Computed values

CdPbSeTe (space group R3m, No. 160) by LDA => compression modulus 59 GPa
AgCl6Rb2Sc (space group P4/mmm, No. 123) by GGA-PBEsol => calculated direct band gap 2.153 eV
ordered Sr0.5Ca0.5F2 (space group R-3m, No. 166), -1.5% biaxial strain in the (0001) plane by GGA-PBE (remark: without LO-TO splitting) => maximum zone-center phonon frequency (no LO-TO splitting) 319 cm^-1
BiLi4Nb2O12Ta (space group R3, No. 146), +1.5% uniaxial strain along [0001] by SevenNet-l3i5 (machine-learned potential) => strain energy 1.278 meV atom⁻¹, σ (uniaxial, tension positive) 2.439 GPa
GaAl2N3 (space group Pm), +1% uniaxial strain along [010] by LDA => orientationally averaged effective hole mass (harmonic average) 0.612 m_e
GeNi3PtSi3 (space group Pm, No. 6), +1% uniaxial strain along [100] by r²SCAN => distance from nickel to the furthest atom in its first coordination sphere 2.848 Å, average lateral strain -0.312 %
stannite Cu2HgSnSe4 (space group I-42m) by PET-OMAD-S+D3(BJ) (machine-learned potential) => formation energy per atom -0.19 eV/atom
HfN4TaZr2 (space group P3m1, No. 156), -0.5% biaxial strain in the (0001) plane by GGA-PBE => strain perpendicular to the (0001) plane 0.281 %
GeO6SiZr (space group P2, No. 3) by rigid-ion Morse (force field) (remark: without LO-TO splitting) => maximum zone-center phonon frequency (no LO-TO splitting) 1073 cm^-1
Cr2N8Ta5W (space group C2/m, No. 12), spins ferromagnetic by GGA-PBEsol => lattice parameter a 9.802 Å, lattice parameter b 5.731 Å, c-axis lattice parameter 5.648 Å, density 13.66 g/cm^3, mean NN distance 2.142 Å, angle β between the conventional lattice vectors a and c 90.06 degrees
AlAsGaN (space group R3m, No. 160), on the lattice of GaAlNP by GGA-PBEsol (remark: doubtful) => average vF 6.101 10⁵ m/s
AlAsIn2P2 (space group I-4m2, No. 119) by GGA-PBEsol => compression modulus 69 GPa